Within hybrid DFT (HSE06), Sb incorporated on the P sublattice in Al2Ga4PAs5 (R3) (site fraction 1/4) is found to have a calculated widest gap near the Fermi level of 1.608 eV and a calculated gap between filled and empty levels of 1.608 eV.
Within hybrid DFT (HSE06), Ag substituting for Ca (4-fold site) in Ca2LaTaO6 (Pc) (1 in 8) is found to have a calculated widest gap near the Fermi level of 3.453 eV, a calculated gap between filled and empty levels of 1.951 eV, a net spin moment of the cell of 1 μB and a largest spin moment on one atom of 0.439 μB.
Within DSH, Co incorporated on the Te sublattice in γ-tellurium dioxide (P2_12_12_1) (site fraction 1/8) is found to have a calculated widest gap near the Fermi level of 2.470 eV, a calculated gap between filled and empty levels of 2.470 eV, a net spin moment of the cell of 5 μB and a largest spin moment on one atom of 3.287 μB. As measured, undoped TeO2 (amorphous) has an optical gap of 3.44 eV.
Within DFT (r2SCAN), a neutral P vacancy (site 2 of 2) in Mg2NaKP2 (P4mm) (supercell of 24 atoms) is found to have a calculated widest gap near the Fermi level of 0.654 eV and a calculated gap between filled and empty levels of 0.000 eV.